* Cu$_2$NiO$_3$ (space group Pmmn), (100) facet: r²SCAN+U specific surface energy 1.16 J/m^2
* GaSbO$_4$ (space group Cmmm): r²SCAN+U magnetic moment per atom 0.00 μ_B/atom
* ordered SrTe$_{0.25}$Se$_{0.75}$ (space group R3m): r²SCAN+rVV10 average volume per atom 43.2 Å³/atom
* Gd3Al5O12 (space group Ia-3d): r²SCAN crystal density 5.98 g cm⁻³, formation energy with respect to competing phases -7 meV/atom, energy of cohesion 6.72 eV atom⁻¹ [expt.: density = 5.95 g/cm³ (garnet)]